Simulation summary

r²SCAN run on ScIn2F5 (C2/c, monoclinic) (remark: has imaginary modes) finished: frequency of the most unstable phonon mode = -23 1/cm, largest phonon frequency in the Brillouin zone = 552 1/cm, highest Γ-point LO phonon wavenumber = 552 1/cm
r2SCAN+rVV10 run on SbP2O6F (C2/c) (remark: has imaginary modes) finished: frequency of the most unstable phonon mode = -190 1/cm, largest phonon frequency in the Brillouin zone = 1343 1/cm, highest Γ-point LO phonon wavenumber = 1340 1/cm
r2SCAN+rVV10 run on tachyhydrite (CaMg2Cl6·12H2O) (remark: has imaginary modes) finished: frequency of the most unstable phonon mode = -229 1/cm, largest phonon frequency in the Brillouin zone = 3788 1/cm, highest Γ-point LO phonon wavenumber = 3788 1/cm
r²SCAN run on PrAlO3 (Pm-3m) (remark: has imaginary modes) finished: frequency of the most unstable phonon mode = -163 1/cm, largest phonon frequency in the Brillouin zone = 808 1/cm, highest Γ-point LO phonon wavenumber = 766 1/cm
r²SCAN run on BaAg2ZrF8 (P2/m, monoclinic) (remark: has imaginary modes) finished: frequency of the most unstable phonon mode = -105 1/cm, largest phonon frequency in the Brillouin zone = 565 1/cm, highest Γ-point LO phonon wavenumber = 565 1/cm
r²SCAN run on Y2TiMoO8 (I-4, tetragonal) (remark: has imaginary modes) finished: frequency of the most unstable phonon mode = -20 1/cm, largest phonon frequency in the Brillouin zone = 888 1/cm, highest Γ-point LO phonon wavenumber = 888 1/cm
r²SCAN run on Ba7Sc6Al2O19 (P63/mmc, hexagonal) (remark: has imaginary modes) finished: frequency of the most unstable phonon mode = -85 1/cm, largest phonon frequency in the Brillouin zone = 1012 1/cm
r2SCAN+U run on KNiH9C2O10 (P-1, triclinic) (remark: has imaginary modes) finished: frequency of the most unstable phonon mode = -494 1/cm, largest phonon frequency in the Brillouin zone = 3571 1/cm, highest Γ-point LO phonon wavenumber = 3571 1/cm
r²SCAN run on BaSrO2 (P4/mmm) (remark: has imaginary modes) finished: frequency of the most unstable phonon mode = -27 1/cm, largest phonon frequency in the Brillouin zone = 451 1/cm, highest Γ-point LO phonon wavenumber = 450 1/cm
r2SCAN+rVV10 run on Bi3SeS3 (P21/m, monoclinic) (remark: has imaginary modes) finished: frequency of the most unstable phonon mode = -69 1/cm, largest phonon frequency in the Brillouin zone = 287 1/cm
r2SCAN+rVV10 run on GeV4Te8 (F-43m, cubic) (remark: has imaginary modes) finished: frequency of the most unstable phonon mode = -171 1/cm, largest phonon frequency in the Brillouin zone = 250 1/cm
r2SCAN+rVV10 run on In2ThBr6 (C2/c, monoclinic) (remark: has imaginary modes) finished: frequency of the most unstable phonon mode = -12 1/cm, largest phonon frequency in the Brillouin zone = 192 1/cm, highest Γ-point LO phonon wavenumber = 192 1/cm
r²SCAN run on LaPt2SnSi (P4/nmm, tetragonal) (remark: has imaginary modes) finished: frequency of the most unstable phonon mode = -53 1/cm, largest phonon frequency in the Brillouin zone = 367 1/cm
r²SCAN run on AgAl(SeO4)2 (C2/m, monoclinic) (remark: has imaginary modes) finished: frequency of the most unstable phonon mode = -20 1/cm, largest phonon frequency in the Brillouin zone = 987 1/cm, highest Γ-point LO phonon wavenumber = 987 1/cm
r2SCAN+rVV10 run on LaHgTc2O8 (P-3m1) (remark: has imaginary modes) finished: frequency of the most unstable phonon mode = -23 1/cm
r²SCAN run on PbZrO3 (Amm2, orthorhombic) (remark: has imaginary modes) finished: frequency of the most unstable phonon mode = -100 1/cm, largest phonon frequency in the Brillouin zone = 801 1/cm, highest Γ-point LO phonon wavenumber = 679 1/cm
r2SCAN+U run on BaTaV2O8 (P1, triclinic) (remark: has imaginary modes) finished: frequency of the most unstable phonon mode = -42 1/cm, largest phonon frequency in the Brillouin zone = 997 1/cm, highest Γ-point LO phonon wavenumber = 977 1/cm
r2SCAN+rVV10 run on AsTe (P-3m1) (remark: has imaginary modes) finished: frequency of the most unstable phonon mode = -23 1/cm
r²SCAN run on YBi12O20 (I23, cubic) (remark: has imaginary modes) finished: frequency of the most unstable phonon mode = -33 1/cm
r²SCAN run on cubic double perovskite Sr2MgWO6 (remark: has imaginary modes) finished: frequency of the most unstable phonon mode = -113 1/cm, largest phonon frequency in the Brillouin zone = 873 1/cm
r²SCAN run on KMgCl3 (P4/mbm) (remark: has imaginary modes) finished: frequency of the most unstable phonon mode = -31 1/cm, largest phonon frequency in the Brillouin zone = 349 1/cm, highest Γ-point LO phonon wavenumber = 349 1/cm
r²SCAN run on PbZrO4 (I41/a) (remark: has imaginary modes) finished: frequency of the most unstable phonon mode = -47 1/cm, largest phonon frequency in the Brillouin zone = 683 1/cm
r2SCAN+U run on BiFeTaO6 (P42nm, tetragonal) (remark: has imaginary modes) finished: frequency of the most unstable phonon mode = -362 1/cm
r²SCAN run on Bi3SnO7 (C2221, orthorhombic) (remark: has imaginary modes) finished: frequency of the most unstable phonon mode = -226 1/cm